Simulation summary

- K1 P1 Zn1 (#194), migration of the P vacancy, ion charge: -3, path: the easiest that leads in all three directions: r²SCAN on a learned potential's paths E$_m$ (3D) 3.15 eV
- Ti2S3 (Cc), S migration by the vacancy mechanism, path: the easiest that leads in all three directions: r²SCAN on a learned potential's paths E$_m$ (3D) 2.16 eV
- enargite-type Cu$_3$PS$_4$, migration of the Cu vacancy, ion charge: 1, path: the easiest that leads in all three directions: r²SCAN on a learned potential's paths E$_m$ (3D) 0.82 eV
- tetragonal scheelite BiVO$_4$, migration of the Bi vacancy, ion charge: 3, path: the easiest that leads in all three directions: r²SCAN on a learned potential's paths E$_m$ (3D) 2.67 eV
- Al1 Ga1 O3 (#155), migration of the O vacancy, ion charge: -2, path: the easiest that leads in all three directions: r²SCAN on a learned potential's paths E$_m$ (3D) 1.60 eV
- Cs1 Er1 S2 (#194), diffusion of interstitial S, path: the easiest that leads in all three directions: r²SCAN+rVV10 on a learned potential's paths E$_m$ (3D) 0.90 eV
- hexagonal La2O3 (P-3m1), O migration by the vacancy mechanism, charge: -2, path: the easiest that leads in all three directions: r²SCAN on a learned potential's paths E$_m$ (3D) 0.80 eV
- CdZn4Se5 (I-4m2), Se migration by the interstitial mechanism, path: the easiest that leads in all three directions: r²SCAN on a learned potential's paths E$_m$ (3D) 0.83 eV
- triclinic CaGe$_2$O$_5$, migration of the Ca vacancy, ion charge: 2, path: the easiest that leads in all three directions: r²SCAN on a learned potential's paths E$_m$ (3D) 4.03 eV
- O15 Sr5 Ta4 (#165), migration of the Sr vacancy, ion charge: 2, path: the easiest that leads in all three directions: r²SCAN on a learned potential's paths E$_m$ (3D) 4.23 eV
- bct In, diffusion of interstitial In, path: the easiest that leads in all three directions: r²SCAN on a learned potential's paths E$_m$ (3D) 0.04 eV
- Ca2 Ge7 O16 (#117), migration of the Ca vacancy, ion charge: 2, path: the easiest that leads in all three directions: r²SCAN on a learned potential's paths E$_m$ (3D) 2.46 eV
- Cl6 Co1 Cs2 Na1 (#71), diffusion of interstitial Na, ion charge: 1, path: the easiest that leads in all three directions: r²SCAN+U+rVV10 on a learned potential's paths E$_m$ (3D) 0.47 eV
- BaV2O6 (C222), Ba migration by the vacancy mechanism, charge: 2, path: the easiest that leads in all three directions: r²SCAN on a learned potential's paths E$_m$ (3D) 2.01 eV
- La3 O6 Y1 (#148), diffusion of interstitial La, ion charge: 3, path: the easiest that leads in all three directions: r²SCAN on a learned potential's paths E$_m$ (3D) 1.51 eV
- orthorhombic GdVO$_3$, migration of the Gd vacancy, ion charge: 3, path: the easiest that leads in all three directions: r²SCAN+U on a learned potential's paths E$_m$ (3D) 3.13 eV